DFT results

Q: What does r²SCAN give for Cu₂GaSe₃ (Imm2)?
A: The reflectance (450 nm) is 24 %, the reflectance (550 nm) is 18 %, the reflectance (633 nm) is 11 % and the reflectance (650 nm) is 10 %.

Q: What does r²SCAN give for La2Mg5Zn12 (R-3m)?
A: The electrons outside the atoms per formula unit is 0.05.

Q: What does r2SCAN+U+rVV10 give for Rb3Mn2Br7 (I4/mmm)?
A: The net moment is 0.0 μB per atom.

Q: What does r²SCAN give for La₃Ni₃Ge₂ (Cmcm)?
A: The volume is 22 Å³ per atom.

Q: What does r2SCAN+rVV10 give for K₂CuBr₄ (P4/mmm)?
A: The gap slope with pressure is -50.9 meV/GPa, the theoretical gap slope with log volume is 0.70 eV, the theoretical least direct gap slope with log volume is 0.49 eV, the log moment slope with log volume is 0.34 and the hydrostatic bulk modulus is 13.8 GPa.

Task: estimate the r2SCAN+U shifted to the HSE06 gap result for CsBaCrO4 (P21/m).
Answer: refractive index at long wavelengths 1.77, electronic permittivity 3.12, refractive index at 589 nm 1.80, birefringence at long wavelengths 0.040, birefringence at 589 nm 0.039 and onset of direct absorption at 1 per μm 2.66 eV

Q: What does r²SCAN give for YAuZn₃ (Cmcm)?
A: The bulk modulus is 94 GPa.

Task: estimate the r2SCAN+rVV10 result for Li2YBiTe4 (P2/m).
Answer: mean electron mass 0.32 electron masses